DFT results

HSE06 predicts that Ga5N2P3 in R3m has an energy of formation of -0.3 eV/atom.
r2SCAN-L gives Ge3S2Se3Te in P3m1 (remark: doubtful: it includes the strain energy of another functional's geometry) an energy of formation of -0.1 eV/atom.
PBEsol gives SiGeC3 in Cm an energy of formation of 0.8 eV/atom.
PBEsol predicts that Ga2Al5P4Sb3 in R3m has an energy of formation of -0.3 eV/atom.
r2SCAN gives Lu3Ni2Au in P4/mmm an energy of formation of -0.6 eV/atom.
r2SCAN+D3(BJ)-ATM gives AgIn5S4Se4 in P-42m an energy of formation of -0.7 eV/atom.
MACE-MPA-0 (machine-learned potential) predicts that K2PbI4 in C2/m has an energy of formation of -1.3 eV/atom.
r2SCAN gives In4Al2PBi5 in P3m1 an energy of formation of 0.0 eV/atom.